First-principles data

According to r²SCAN+rVV10, BaP2N4 [P6322] has a total magnetic moment per atom of 0.00 Bohr magnetons per atom.
At the r2SCAN meta-GGA level, a neutral missing cadmium atom (v_Cd) in Li18Cd11Sn9SbHS39 [#1] (Cd-rich) shows a ΔE_f of 0.88 eV.
According to r²SCAN+rVV10, Mg3WN4 [Pnma] has a total magnetic moment per atom of 0.00 Bohr magnetons per atom.
According to r2SCAN meta-GGA, MnCo10B3(100) [#225] has a specific surface energy of 2.59 J m⁻².